DFT results

Calculations on the (101̄1) facet of Ga2 Y1 [P6/mmm, no. 191] with r²SCAN yield a work function φ of 4.1 eV. Calculations on ScHf3Ni12 [Im-3m] with r²SCAN yield a compression modulus of 189 GPa. With r²SCAN, we obtain for Hf1 N3 Ti2 [P6₃/mmc, no. 194] a net spin moment of 0.0 μB/atom. With HSE06, we obtain for Ba1 Hf1 S2 Se1 [Pnma, no. 62] a computed bandgap energy of 1.5 eV. With HSE06, we obtain for wurtzite-derived BeSiN₂ a computed bandgap energy of 6.5 eV. Calculations on Ge1 Na5 O48 P12 Sb5 Sr1 [P2/m, no. 10] (face: (0 0 1)) with a learned potential, on slabs that it relaxed and DFT didn't yield an area-weighted surface energy of the Wulff shape (MLIP-relaxed slabs, no DFT relaxation) of 0.97 J/m², a surface area share of the dominant form in the equilibrium morphology (slabs relaxed by ML potential, not DFT) of 54 %, a flatness of the Wulff construction from slabs optimized with a machine-learned interatomic potential and not with DFT of 1.35, an elongation of the Wulff construction from slabs optimized with a machine learning interatomic potential but not with DFT of 1.16, a Wulff shape sphericity (MLIP-relaxed slabs, no DFT relaxation) of 0.85 and an A({001})/A_total in the Wulff construction (slabs relaxed by MLIP only, not DFT) of 0.00 %. With r2SCAN+rVV10, we obtain for the (100) surface of Cd16TeS15 [Im-3m] a γ_surf of 0.5 J/m². With r²SCAN, we obtain for CaCo7Si3 [I4/mmm] (remark: the magnetic order is undecided) a net spin moment of 0.8 μB/atom. With r²SCAN, we obtain for U4Hf5P10 [C2/m] a density ρ of 9.09 g/cm3, an energy relative to the most stable decomposition products of 34 meV/atom, a cohesive energy per atom of 5.94 eV atom⁻¹ and a density of states at the Fermi level of 0.41 per eV per atom. Calculations on Be4 Se5 Zn1 [I4̄, no. 82] with r²SCAN yield a density ρ of 4.53 g/cm3, an energy relative to the most stable decomposition products of 10 meV/atom and a cohesive energy per atom of 3.84 eV atom⁻¹. Calculations on Au2 Pd1 Se1 [Cmcm, no. 63] with r²SCAN yield a cell volume per atom of 18 Å^3/atom. Calculations on O7 Re2 [Cmc2₁, no. 36] with r²SCAN yield a compression modulus of 25 GPa. Calculations on Ca3 O1 Si1 [C2/c, no. 15] with r2SCAN+rVV10 yield a net spin moment of 0.0 μB/atom. With r2SCAN+rVV10, we obtain for Ge1 Mg3 Te1 [R3̄m, no. 166] a net spin moment of 0.0 μB/atom. Calculations on the (122) facet of Co1 Mn1 Pt1 Sn1 [Pmmn, no. 59] with r²SCAN yield an adsorption energy E_ads of O at the r2SCAN level of -0.64 eV. Calculations on F4 Ga9 I1 O20 Sb2 [C2/m, no. 12] with optB86b-vdW yield a density ρ of 5.97 g/cm3 and an energy relative to the most stable decomposition products of 9 meV/atom.